{"compound": "Hf6Al2O", "space_group": "P-3m1", "system": "lattice parameters set to Ti6Al2O values", "method": "DFT-r2SCAN", "calculated band gap [eV]": 0.00}